Simulation summary

HfO4Zr (space group Pc), substitutional S on the O site, orthorhombic (polar), (001) planes occupied alternately by Hf and Zr, defect charge +2, O site with CN = 3, C1 local symmetry
functional: r²SCAN
sulfur–oxygen bond distance in the defect center: 1.696 angstrom
total spin magnetic moment: 0 μ_B